{"formula": "hydrogen-terminated silicon (110) with one Si-H bond per top-layer atom", "case": "etch step (*Si)(*SiH)SiF2 + F2(g) → (*SiH)SiF3 + *SiF (F2 breaking the Si-Si back bond; once the site has reacted with 1 HF), A_cell = 1.25 nm²", "xc": "r2SCAN+rVV10", "ZPE correction to the reaction energy (separated reactants → product) [eV]": 0.09}
{"formula": "Ge(111) with one H bonded to every outermost Ge atom", "case": "etch step (*Ge)Si(OH)3 + H(g) → *Ge• + SiH(OH)3(g) (H• breaking the last Si-Ge back bond, from the Si side), 1.25 nm² slab cell", "xc": "r2SCAN+rVV10", "change in zero-point energy from the separated reactants to the separated products [eV]": 0.20}